{"formula": "tetragonal In2CS", "sg": "I-42d, tetragonal", "case": "+1.5% uniaxial strain along [110]", "xc": "r²SCAN", "mh* (harmonic average over directions) [mₑ]": 0.213, "median optical transition energy [eV]": 4.985, "strain energy per atom [meV per atom]": 1.408, "applied uniaxial stress (σ > 0 for tension) [GPa]": 1.492}